Calculated properties

Formula & Case & Functional & Remark & Result \\
\hline
indium gallium oxide (amorphous, 2 In per 1 Ga) & In atom (bonded to 6 O; to 5 O without the defect; 2.47 Å from the defect) at interstitial H (charge +1; as a hydroxyl; nearest metals In at 2.5 Å, In at 2.6 Å, In at 2.7 Å, In at 2.7 Å and Ga at 3.2 Å) & DFT (r2SCAN) & not checked against measurements; a learned potential made the glass; without the cell's charged background, about 0.2 eV higher per unit of positive charge; with the core hole its sign may differ & initial-state In 1s core-level shift (CLS) from the mean In binding energy in the defect-free film -0.21 eV; initial-state indium 1s core-electron binding energy minus that of the same atom without the defect -0.12 eV \\
amorphous InGaZnO_x (In/Ga/Zn molar ratio 5/1/3) & In atom (bonded to 5 O; 3.62 Å from the defect) at an O vacancy holding one H (charge +1; as H on metal; the missing O was bonded to 2 In and 2 Zn; nearest metals Zn at 1.9 Å, Zn at 2.0 Å, In at 2.2 Å, In at 2.4 Å and Ga at 3.3 Å) & DFT (r2SCAN) & not checked against measurements; a learned potential made the glass; without the cell's charged background, about 0.2 eV higher per unit of positive charge; with the core hole its sign may differ & initial-state In 1s core-level shift (CLS) from the mean In binding energy in the defect-free film -0.20 eV; initial-state indium 1s core-electron binding energy minus that of the same atom without the defect -0.01 eV \\
indium gallium oxide (amorphous, 1 In per 2 Ga) & In atom (bonded to 6 O; to 5 O without the defect; 2.96 Å from the defect) at interstitial H (charge -1; as a hydroxyl; nearest metals In at 2.5 Å, In at 2.5 Å, Ga at 2.5 Å, Ga at 2.6 Å and In at 2.6 Å) & DFT (r2SCAN) & not checked against measurements; a learned potential made the glass; metals trap two of the electrons, and in HSE06 such forms are almost never as stable as charge +1; without the cell's charged background, about 0.2 eV higher per unit of positive charge; with the core hole its sign may differ & initial-state In 1s core-level shift (CLS) from the mean In binding energy in the defect-free film 0.36 eV; initial-state indium 1s core-electron binding energy minus that of the same atom without the defect 0.05 eV \\
amorphous In-Ga oxide (In:Ga = 3:1) & In atom (bonded to 6 O; 3.85 Å from the defect) at an O vacancy holding one H (charge -1; as H on metal; the missing O was bonded to 3 In and 1 Ga; nearest metals In at 1.9 Å, In at 2.0 Å, Ga at 2.1 Å, In at 2.7 Å and Ga at 3.7 Å) & DFT (r2SCAN) & not checked against measurements; a learned potential made the glass; it may ionize in a larger cell; metals trap two of the electrons, and in HSE06 such forms are almost never as stable as charge +1; without the cell's charged background, about 0.2 eV higher per unit of positive charge; with the core hole its sign may differ & initial-state In 1s core-level shift (CLS) from the mean In binding energy in the defect-free film -0.39 eV; initial-state indium 1s core-electron binding energy minus that of the same atom without the defect -0.18 eV \\
amorphous In-Zn oxide (In:Zn = 5:1) & In atom (with a share of the trapped electrons; neighbours O at 2.06, 2.08, 2.19 and 2.52 Å; nearest metal In at 2.77 Å; 2.0 Å from the defect) at an O vacancy holding one H (charge -1; as H on metal; the missing O was bonded to 4 In; nearest metals In at 1.9 Å, In at 2.0 Å, In at 2.3 Å, In at 2.9 Å and Zn at 3.7 Å) & DFT (r2SCAN) & not checked against measurements; a learned potential made the glass; it may ionize in a larger cell; metals trap two of the electrons, and in HSE06 such forms are almost never as stable as charge +1; without the cell's charged background, about 0.2 eV higher per unit of positive charge; with the core hole its sign may differ & initial-state In 1s core-level shift (CLS) from the mean In binding energy in the defect-free film 0.01 eV; initial-state indium 1s core-electron binding energy minus that of the same atom without the defect -0.08 eV \\
indium zinc oxide (amorphous, 1 In per 5 Zn) & In atom (bonded to 5 O; 3.90 Å from the defect) at an O vacancy holding one H (charge +1; as H on metal; the missing O was bonded to 1 In and 3 Zn; nearest metals Zn at 2.0 Å, Zn at 2.2 Å, In at 2.6 Å, Zn at 2.7 Å and Zn at 3.2 Å) & DFT (r2SCAN) & not checked against measurements; a learned potential made the glass; without the cell's charged background, about 0.2 eV higher per unit of positive charge; with the core hole its sign may differ & initial-state In 1s core-level shift (CLS) from the mean In binding energy in the defect-free film 0.55 eV; initial-state indium 1s core-electron binding energy minus that of the same atom without the defect 0.04 eV \\
amorphous InGaZnO_x (In/Ga/Zn molar ratio 3/1/1) & In atom (bonded to 5 O; to 6 O without the defect; 1.99 Å from the defect) at an O vacancy with one H 2.9 Å away (charge -1; as H on metal; the missing O was bonded to 2 In, 1 Ga and 1 Zn; the metals nearest to the vacant site are Ga at 1.4 Å, In at 2.0 Å, In at 2.2 Å, Zn at 2.4 Å and Ga at 3.2 Å) & DFT (r2SCAN) & not checked against measurements; a learned potential made the glass; the structure isn't a minimum in HSE06; it may ionize in a larger cell; metals trap two of the electrons, and in HSE06 such forms are almost never as stable as charge +1; without the cell's charged background, about 0.2 eV higher per unit of positive charge; with the core hole its sign may differ & initial-state In 1s core-level shift (CLS) from the mean In binding energy in the defect-free film -0.02 eV; initial-state indium 1s core-electron binding energy minus that of the same atom without the defect 0.41 eV \\
amorphous In-Ga oxide (In:Ga = 1:5) & In atom (neighbours O at 2.11, 2.14, 2.14, 2.16, 2.17 and 2.35 Å; nearest metal Ga at 3.10 Å), defect-free, quenched sample 4 & DFT (r2SCAN) & not checked against measurements; a learned potential made the glass & initial-state In 1s core-level shift (CLS) from the mean In binding energy in the defect-free film -0.50 eV \\
amorphous InGaZnO_x (In/Ga/Zn molar ratio 5/1/6) & In atom (bonded to 6 O; 3.73 Å from the defect) at an O vacancy (charge +2; the missing O was bonded to 3 In; nearest metals In at 2.1 Å, In at 2.3 Å, In at 2.4 Å, In at 3.0 Å and In at 3.2 Å) & DFT (r2SCAN) & not checked against measurements; a learned potential made the glass; without the cell's charged background, about 0.2 eV higher per unit of positive charge; with the core hole its sign may differ & initial-state In 1s core-level shift (CLS) from the mean In binding energy in the defect-free film 0.07 eV; initial-state indium 1s core-electron binding energy minus that of the same atom without the defect 0.17 eV \\
amorphous InGaZnO_x (In/Ga/Zn molar ratio 3/2/1) & In atom (bonded to 6 O; 3.82 Å from the defect) at an O vacancy (charge +2; the missing O was bonded to 3 In and 1 Zn; nearest metals In at 2.3 Å, In at 2.3 Å, Zn at 2.5 Å, In at 2.5 Å and Ga at 3.4 Å) & DFT (r2SCAN) & not checked against measurements; a learned potential made the glass; includes a lasting rearrangement of the glass; without the cell's charged background, about 0.2 eV higher per unit of positive charge; with the core hole its sign may differ & initial-state In 1s core-level shift (CLS) from the mean In binding energy in the defect-free film -0.23 eV; initial-state indium 1s core-electron binding energy minus that of the same atom without the defect 0.05 eV \\
amorphous InGaZnO_x (In/Ga/Zn molar ratio 4/1/1) & In atom (bonded to 6 O; 2.65 Å from the defect) at interstitial H (charge -1; as a hydroxyl; nearest metals Zn at 2.4 Å, In at 2.7 Å, In at 3.1 Å, Ga at 3.1 Å and Ga at 3.2 Å) & DFT (r2SCAN) & not checked against measurements; a learned potential made the glass; it may ionize in a larger cell; metals trap two of the electrons, and in HSE06 such forms are almost never as stable as charge +1; includes a lasting rearrangement of the glass; without the cell's charged background, about 0.2 eV higher per unit of positive charge; with the core hole its sign may differ & initial-state In 1s core-level shift (CLS) from the mean In binding energy in the defect-free film -0.26 eV; initial-state indium 1s core-electron binding energy minus that of the same atom without the defect 0.33 eV \\
amorphous InGaZnO_x (In/Ga/Zn molar ratio 3/1/2) & In atom (bonded to 5 O; to 6 O without the defect; 2.09 Å from the defect) at an O vacancy with one H 2.8 Å away (charge -1; as H on metal; the missing O was bonded to 2 In, 1 Ga and 1 Zn; the metals nearest to the vacant site are In at 1.5 Å, In at 2.1 Å, Zn at 2.2 Å, Ga at 2.2 Å and Ga at 3.4 Å) & DFT (r2SCAN) & not checked against measurements; a learned potential made the glass; metals trap two of the electrons, and in HSE06 such forms are almost never as stable as charge +1; without the cell's charged background, about 0.2 eV higher per unit of positive charge; with the core hole its sign may differ & initial-state In 1s core-level shift (CLS) from the mean In binding energy in the defect-free film 0.10 eV; initial-state indium 1s core-electron binding energy minus that of the same atom without the defect 0.34 eV \\
indium zinc oxide (amorphous, 2 In per 1 Zn) & In atom (bonded to 6 O; 2.61 Å from the defect) at an O vacancy holding two H (charge +2; as one H on metal and a hydroxyl; the missing O was bonded to 4 In; nearest metals In at 1.9 Å, In at 2.0 Å, In at 2.4 Å, In at 2.6 Å and In at 3.3 Å) & DFT (r2SCAN) & not checked against measurements; a learned potential made the glass; includes a lasting rearrangement of the glass; without the cell's charged background, about 0.2 eV higher per unit of positive charge; with the core hole its sign may differ & initial-state In 1s core-level shift (CLS) from the mean In binding energy in the defect-free film 0.22 eV; initial-state indium 1s core-electron binding energy minus that of the same atom without the defect 0.28 eV \\
indium zinc oxide (amorphous, 1 In per 1 Zn) & In atom (bonded to 4 O; to 6 O without the defect; 2.72 Å from the defect) at an O vacancy (charge +2; the missing O was bonded to 4 In; nearest metals In at 2.3 Å, In at 2.5 Å, In at 2.7 Å, In at 2.8 Å and Zn at 3.1 Å) & DFT (r2SCAN) & not checked against measurements; a learned potential made the glass; includes a lasting rearrangement of the glass; without the cell's charged background, about 0.2 eV higher per unit of positive charge; with the core hole its sign may differ & initial-state In 1s core-level shift (CLS) from the mean In binding energy in the defect-free film 0.59 eV; initial-state indium 1s core-electron binding energy minus that of the same atom without the defect 0.46 eV \\
amorphous InGaZnO_x (In/Ga/Zn molar ratio 2/1/1) & In atom (bonded to 6 O; 2.87 Å from the defect) at an O vacancy holding one H (charge -1; as H on metal; the missing O was bonded to 1 In, 2 Ga and 1 Zn; nearest metals Ga at 1.6 Å, Ga at 1.6 Å, Zn at 2.1 Å, In at 2.1 Å and In at 3.7 Å) & DFT (r2SCAN) & not checked against measurements; a learned potential made the glass; it may ionize in a larger cell; metals trap two of the electrons, and in HSE06 such forms are almost never as stable as charge +1; without the cell's charged background, about 0.2 eV higher per unit of positive charge; with the core hole its sign may differ & initial-state In 1s core-level shift (CLS) from the mean In binding energy in the defect-free film 0.27 eV; initial-state indium 1s core-electron binding energy minus that of the same atom without the defect 0.10 eV \\
indium zinc oxide (amorphous, 1 In per 2 Zn) & In atom (bonded to 6 O; 3.34 Å from the defect) at an O vacancy with two H 4.1 and 4.2 Å away (charge 0; as two H on metals; the missing O was bonded to 4 In; the metals nearest to the vacant site are In at 2.3 Å, In at 2.6 Å, In at 2.6 Å, In at 2.8 Å and Zn at 3.0 Å) & DFT (r2SCAN) & not checked against measurements; a learned potential made the glass; with the core hole its sign may differ & initial-state In 1s core-level shift (CLS) from the mean In binding energy in the defect-free film -0.01 eV; initial-state indium 1s core-electron binding energy minus that of the same atom without the defect -0.04 eV \\